We ran r2SCAN+rVV10 on Mg2HgSe3 (Imm2) and found that its calculated energy gap is 1.68 eV.

When orthorhombic triiron boride is calculated with r2SCAN+DMFT at 600 K with a fixed double counting, paramagnetic, with an assumed rate for phonons, the electrical resistivity at 600 K from dynamical mean-field theory is 93 μΩ·cm.